According to r2SCAN+rVV10 with HSE06 band edges, a Mg-on-Al substitution in strontium aluminum antimonide Sr3AlSb3 in Cmce (at the allowed chemical potentials that minimize its formation energy) has an energy of formation for net charge 0 with the electron chemical potential at the VBM of 0.89 eV and an energy of formation for net charge -1 with the electron chemical potential at the VBM of 0.92 eV.